Computed values

r²SCAN gives orthorhombic ThHfN3 [#55] a mean atomic volume of 14 A^3/atom.